Calculated properties

LaAuInGa2 (Imm2) was studied in PET-MAD-S 1.6 (machine-learned potential), where its enthalpy of formation equals -0.68 eV per atom.
Within DFT (PBEsol), MgZnC2N4 (R-3m) (2 + 2 superlattice) is found to have a reciprocal of the direction-averaged inverse hole effective mass of 1.617 m_e.
Hf6CN (P312) was studied in hybrid DFT (HSE06), where its density of states N(E) averaged over approximately E_F ± 0.4 eV equals 0.426 states/eV per atom.
Within DFT-LDA, Pt2B (P4/mmm) is found to have a density of states N(E) averaged over approximately E_F ± 0.4 eV of 0.292 states/eV per atom.
PbGe3C (Imm2) was studied in DFT (r2SCAN) (remark: doubtful), where its density of states N(E) averaged over approximately E_F ± 0.4 eV equals 0.243 states/eV per atom.
Within DFT (r2SCAN), SiSn (F-43m) is found to have a Hill shear modulus of 42.29 GPa, a Hill Young's modulus E_H of 103.9 GPa, a C11 of 104.7 GPa, a C12 of 43.19 GPa, a C44 of 52.38 GPa and a Hill-averaged Poisson ratio of 0.228.
Within SCAN, Zr2TaBi (P4/mmm) is found to have a density of states N(E) averaged over approximately E_F ± 0.4 eV of 0.676 states/eV per atom.
Ir3PtCo2 (P3m1) was studied in hybrid DFT (HSE06) (remark: doubtful: it includes the strain energy of another functional's geometry), where its enthalpy of formation equals -0.04 eV per atom.
lead diselenide (Pnnm) was studied in GW (G0W0@HSE06), where its theoretical VBM–CBM gap equals 1.10 eV.
MoWCr4 (Pmma) (2 + 2 superlattice) was studied in optPBE-vdW, where its density of states N(E) averaged over approximately E_F ± 0.4 eV equals 1.352 states/eV per atom.
Within SOGGA, ordered Fe2Rb0.5K0.5Se2 (P4/nmm) (2 + 2 superlattice) is found to have a net spin moment of 1.16 μB per atom.
Within DFT (PBEsol), V4MoWMnFe (Pm) (2 + 2 superlattice) is found to have a density of states N(E) averaged over approximately E_F ± 0.4 eV of 0.742 states/eV per atom and a DOS spin polarization near E_F of 3.57 %.
Within vdW-DF, Rb2Pb2AsBi (P3m1) is found to have an enthalpy of formation of -0.41 eV per atom.
Rb4CuAgP2 (C2/m) (1 + 1 superlattice) was studied in PBEsol+D3(BJ) (remark: doubtful: it includes the strain energy of another functional's geometry), where its enthalpy of formation equals -0.28 eV per atom.
Co2PtPdCuSi (P-4m2) (2 + 2 superlattice) was studied in DFT (PBEsol), where its enthalpy of formation equals 0.04 eV per atom.
Within DFT-LDA, Ru6Co4CuNi (P3m1) (1 + 1 superlattice) is found to have a density of states N(E) averaged over approximately E_F ± 0.4 eV of 1.013 states/eV per atom, a DOS spin polarization near E_F of -21.29 % and a largest local magnetic moment (spin contribution) of 1.613 Bohr magnetons.
RuCo (Pmma) was studied in DFT (PBEsol), where its mean atomic volume equals 11.7 Å3/atom.
Mg2Sn2SbPAs2 (P1) (1 + 1 superlattice) was studied in SCAN, where its average electron effective mass equals 0.09 m_e.
A free-standing 2D crystal of tantalum(IV) selenide was studied in HSEsol, where its density of states N(E) averaged over approximately E_F ± 0.2 eV equals 0.491 states/eV per atom.
GdErB3C2 (Amm2) (1 + 1 superlattice) was studied in HISS, where its net spin moment equals 1.48 μB per atom.
Within DFT-LDA, ordered Zr0.5Hf0.5O2 (I4_1/a) (remark: doubtful: a label or description may not fit the structure that was computed) is found to have a theoretical VBM–CBM gap of 4.21 eV.
Within vdW-DF-cx, Mg5Y (Cmmm) is found to have a density of states N(E) averaged over approximately E_F ± 0.4 eV of 0.621 states/eV per atom.
CsScO2 (R-3m) was studied in DFT (PBEsol), where its bulk modulus B_0 equals 103 GPa.
Within r²SCAN+SOC, SrCu3Si (P4/nmm) is found to have a density of states N(E) averaged over approximately E_F ± 0.4 eV of 0.420 states/eV per atom.
CaCu2O3 (Pmmn) was studied in hybrid DFT (HSE06), where its mean atomic volume equals 12.3 Å3/atom.
Within PET-OMAD-S (machine-learned potential), ordered Ta3Al0.5Ga0.5 (C2/m) (2 + 2 superlattice) is found to have a bulk modulus B_0 of 176 GPa.
Within hybrid DFT (HSE06), BaSr2Mg (P4mm) is found to have a Debye temperature from elastic constants of 160.7 K.
CuAu-ordered AlGaN2 (P-4m2) (1 + 1 superlattice) was studied in DFT-LDA, where its mean atomic volume equals 10.7 Å3/atom.
Within DFT (r2SCAN), Al6N3P2As (Pm) is found to have an enthalpy of formation of -0.90 eV per atom.
ScTi2Co (P2_1/m) was studied in MACE-MPA-0 (machine-learned potential), where its bulk modulus B_0 equals 94 GPa.
Within DFT (r2SCAN), YSiGe (P6/mmm) (2 + 2 superlattice) is found to have a density of states N(E) averaged over approximately E_F ± 0.4 eV of 0.487 states/eV per atom.
TaTiSi4 (F222) (1 + 1 superlattice) was studied in PET-OMat-S (machine-learned potential), where its bulk modulus B_0 equals 160 GPa.